Simulation summary

Task: estimate the DFT-PBEsol result for monoclinic Mg₃In₂S₆ (#12).
Answer: bulk modulus 59 GPa

Task: estimate the DFT-r2SCAN result for orthorhombic NdGeH (#63).
Answer: bulk modulus 78 GPa

Task: estimate the DFT-r2SCAN result for Cu6ZnAl3 (P3m1).
Answer: bulk modulus 111 GPa

Task: estimate the r2SCAN+rVV10 result for cubic Nd₃Au₃Bi₄ (#220).
Answer: bulk modulus 78 GPa